First-principles data

According to LDA, the (010) facet of monoclinic Ga2SSeTe (Cm, #8) (9.7 Å slab) has a CBM depth below vacuum of 4.12 eV.
According to r2SCAN, the (11-20) facet of trigonal CoNi3Cu2 (P3m1, #156) (4.9 Å slab) has an average nearest-neighbor distance of 2.382 Å, a film thickness measured between the outermost atomic centers of 3.661 Å and a minimum atomic pair distance r_min of 2.352 Å.
According to r2SCAN+D3(BJ)-ATM, the (11-20) facet of rhombohedral Ag2Cu5 (R-3m, #166) (6.7 Å slab) has a calculated band gap of 0.00 eV.
At the LDA level, a 2D slab of monoclinic InGaSe3 (P21/m, #11) (2-layer) shows an ionization potential of 6.15 eV.
At the HSE06 level, a neutral In interstitial in In3GaP4 (I-42m) (32-atom cell, from the pure elements) (remark: doubtful: it includes the strain energy of another functional's geometry) shows an energy of formation of 4.17 eV.
According to HISS, the (010) surface of Zr3TaN2 (Cmcm) (11.0 Å film) has a DOS within ~0.2 eV of E_F of 0.483 states/eV per atom.
According to HSE06, hexagonal tantalum digermanide (TaGe2) (P6222, #180) has a calculated band gap of 0.00 eV. In the lab, it shows a band gap of 0 eV (C40, a metal, no gap).
According to r2SCAN+SOC, the (100) facet of tetragonal SrPd2Si2 (I4/mmm, #139) (8.5 Å slab) has a DOS within ~0.2 eV of E_F of 0.593 states/eV per atom.
At the PBEsol level, germanium incorporated on the arsenic sublattice in tetragonal Cu9SbAs2S12 (I-42m, #121) (1/4 substitution) (remark: doubtful: it relaxed to a cell whose proportions differ from the given one's by over 8%) shows a substitution energy of -1.18 eV.
According to LDA, neutral interstitial hydrogen in trigonal Cs2IrPdO6 (P-3m1, #164) (relative to the pure elements, supercell of 30 atoms) (remark: not the ground state; doubtful: it includes the strain energy of another functional's geometry) has an energy of formation of -1.27 eV.
According to HSE06, the (11-20) surface of Zr2AlN (R-3m) (9.6 Å film) has a calculated band gap of 0.00 eV.
At the PET-OMat-S (machine-learned potential) level, a neutral gallium-site vacancy in orthorhombic ordered Ga0.125Al0.875N (Amm2, #38) (relative to the pure elements, supercell of 64 atoms) shows an energy of formation of 5.08 eV.
At the LDA level, a neutral Mg vacancy (site 2 of 5) in Mg13Co (C2/m) (28-atom cell, Mg-rich) (remark: doubtful: it includes the strain energy of another functional's geometry) shows an energy of formation of 1.03 eV.
According to r2SCAN+SOC, rhombohedral ordered Cd0.2Hg0.4Zn0.4Te (R3m, #160) (remark: doubtful: it includes the strain energy of another functional's geometry) has a formation enthalpy of -0.40 eV atom⁻¹.
According to PBEsol, a (001) film of Ca3Mg2In2 (about 10 Å thick (on the ordered crystal's own axes), with Li for the outermost Ca) has a WF of 3.38 eV.
At the r2SCAN level, a neutral lutetium-site vacancy in C15 LuRh2 (24-atom supercell) shows a DOS within ~0.4 eV of E_F of 0.740 states/eV per atom.
According to PBEsol, tin incorporated on the bismuth sublattice in tetragonal Y2BiO2 (I4/mmm, #139) (1/5 substitution) has a DOS within ~0.4 eV of E_F of 0.152 states/eV per atom.
At the PBEsol level, the (10-10) facet of trigonal CoAg2Cu3 (P-3m1, #164) (9.2 Å slab) shows a DOS within ~0.2 eV of E_F of 0.590 states/eV per atom, a degree of spin polarisation around E_F of -47.56 % and a largest on-site spin moment of 1.677 Bohr magnetons.
At the r2SCAN level, a neutral gallium-site vacancy in tetragonal NbZn2Ga (P4/mmm, #123) (relative to the pure elements, supercell of 32 atoms) (remark: doubtful) shows an energy of formation of 2.07 eV.
According to PBE0, rutile titanium dioxide (P42/mnm, #136) has a C44 of 133.0 GPa, a Hill-averaged Poisson ratio of 0.277, a polycrystalline longitudinal elastic wave velocity v_l of 9.795 km s⁻¹, a transverse wave speed c_T in a polycrystalline solid of 5.439 km s⁻¹ and an elastic-constant Debye temperature T_D of 829.1 K. When it is measured, the C44 is 124.43 GPa (rutile, single crystal, 298 K), the Poisson's ratio is 0.281 (rutile, single crystal, 298 K, Hill average from single-crystal constants, Brillouin scattering), the longitudinal speed of sound is 9.26 km/s (rutile, polycrystal, Hill average from single-crystal data), the transverse speed of sound is 5.04 km/s (rutile) and the Debye temperature is 726 K (rutile, derived from elastic constants).
At the SG4 level, Ba substituting for Sr in SrSnO3 (Imma) (12.5% Ba) shows a median optical transition energy E_med of 8.245 eV.
At the PBEsol level, bromine incorporated on the sulfur sublattice in tetragonal zirconium monosulfide (ZrS) (P4/nmm, #129) (1/16 substitution) shows a substitution energy of 2.09 eV.
According to PBEsol, tetragonal Mg2AgGaSe4 (I-42m, #121) has a volume per atom of 25.2 Å^3/atom.
According to r2SCAN, Hg substituting for Ga (6-fold site) in alpha-Ga4GeO8 (C2/m) (1 in 8) has a total spin moment per cell of 1 Bohr magnetons and a largest on-site spin moment of 0.265 Bohr magnetons.
At the r2SCAN+rVV10 level, the (100) facet of orthorhombic NiTi (Pnma, #62) (10.2 Å slab) shows a calculated band gap of 0.00 eV. In experiments on bulk NiTi (austenite, Pm-3m), the band gap is 0 eV (metallic, no gap).
At the r2SCAN+D3(BJ) level, a neutral Cu vacancy (next to 8 Cu and 4 Pd) in Pd4Cu5 (Immm) (27-atom cell) shows a DOS within ~0.4 eV of E_F of 0.606 states/eV per atom.
At the HISS level, the (0001) facet of rhombohedral Ta5Mo2 (R-3m, #166) (6.5 Å slab) (remark: doubtful: it includes the strain energy of another functional's geometry) shows a γ_surf of 3.98 J/m2.
At the PBEsol level, NbCr (Pm-3m) shows a DOS within ~0.4 eV of E_F of 0.992 states/eV per atom.
At the BLYP level, the (11-20) facet of trigonal ordered Ge0.5Si2.5C (P3m1, #156) (8.4 Å slab) (remark: doubtful: it includes the strain energy of another functional's geometry) shows a γ_surf of 0.13 J/m2.
According to r2SCAN+SOC, palladium incorporated on the silver sublattice (next to 10 Ag and 2 Pt) in tetragonal PtAg8 (I4/mmm, #139) (1/24 substitution) (remark: doubtful: it includes the strain energy of another functional's geometry) has a substitution energy of -0.18 eV.
According to LDA, orthorhombic Au2Sn2Sb (Cmc21, #36) has a DOS within ~0.4 eV of E_F of 0.403 states/eV per atom.
According to TASK, the (001) facet of tetragonal BaCrS2 (P4/nmm, #129) (9.0 Å slab) has a WF of 3.01 eV.